Simulation summary

ErAlO3 (Pnma) / DFT-r2SCAN / shear modulus of elasticity 129 GPa / elastic modulus (E) 324 GPa
Au4LaGe2 (Cmmm, No. 65) / DFT-r2SCAN / shear modulus of elasticity 24 GPa / elastic modulus (E) 66 GPa
L12 Mn3Ge (Pm-3m) / DFT-r2SCAN / shear modulus of elasticity 67 GPa / elastic modulus (E) 160 GPa
CoPrB (P4/nmm, No. 129) / r2SCAN+rVV10 / shear modulus of elasticity 44 GPa / elastic modulus (E) 108 GPa